formula & symmetry & theory & formation enthalpy [eV atom⁻¹] \\
\hline
MnZr$_{2}$Na$_{2}$F$_{14}$ & C2/m & PBE+U & -3.40 \\